Within PBEsol on HSE06 bands + spin-orbit coupling, Si5C3 (space group I-42m) (ε_[001] = +3%, uniaxial) is found to have an electron mobility parallel to the applied stress at 300 K of 4058 cm2/V·s.